DFT results

non-crystalline Al₂O₃ with 7.2 surface OH groups per square nanometer, reaction O-[C3H7Cl2Si]* + MoO2Cl2 → O-MoOCl2(O[C3H7Cl2Si])* at a full inhibitor layer of trichloro(propyl)silane (bound by Si(nPr)Cl3 + H* → SiC3H7Cl2* + HCl; 2.7 per nm²), less one molecule per cell,, 1.11 nm² periodic slab, gas held at 10 Pa by transition-state theory on optB88-vdW//r²SCAN+rVV10 (remark: not checked against measurements; from a constrained structure, not a true saddle; one patch of a glass that a learned potential made; the slab has a lower form; with estimated vibrations) -> log10[k(400 °C)/s⁻¹] for the adsorbed precursor state reacting 5.5
Ru (0001), bare, reaction [C2H5S]* + Hf(NMe2)4 → NMe2* + [C2H5S]Hf(NMe2)3 (Hf(NMe2)4 = tetrakis(dimethylamido)hafnium) at a full inhibitor layer of ethanethiol (bound by EtSH → C2H5S* + ½ H2; 6.3 per nm²), less one molecule per cell,, 1.57 nm² periodic slab, gas held at 10 Pa by transition-state theory on rev-vdW-DF2//r²SCAN+rVV10 (remark: not checked against measurements; from a constrained structure, not a true saddle; with estimated vibrations) -> log10[k(250 °C)/s⁻¹] for the adsorbed precursor state reacting -25.0
amorphous HfO2 with 6.7 OH per nm², reaction HfCl4 → HfCl3* + Cl* at a full inhibitor layer of 2,2,6,6-tetramethyl-3,5-heptanedione (enol) (bound by Hthd + OH* → C11H19O2* + H2O; 1.7 per nm²), 1.19 nm² cell, gas at 10 Pa by transition-state theory on rev-vdW-DF2//r²SCAN+rVV10 (remark: not checked against measurements; from a constrained structure, not a true saddle; one patch of a glass that a learned potential made; the top may be a constrained point on the way into the layer; with estimated vibrations) -> log10[k(250 °C)/s⁻¹] for the adsorbed precursor state reacting -2.0
Cu (111), bare, reaction CoCp2 → C10H9Co* + H* (by C-H scission; CoCp2 = bis(cyclopentadienyl)cobalt) at a full inhibitor layer of butanethiol (bound by BuSH → C4H9S* + ½ H2; 6.1 per nm²), 1.48 nm² periodic slab, gas held at 10 Pa by transition-state theory on optB88-vdW//r²SCAN+rVV10 (remark: not checked against measurements; a structure isn't fully relaxed; a surface atom is drawn up, over an unknown barrier; from a constrained structure, not a true saddle; includes a rearrangement of the surface; the inhibitors move aside, over an unknown barrier; with estimated vibrations) -> log10[k(250 °C)/s⁻¹] for the adsorbed precursor state reacting -23.5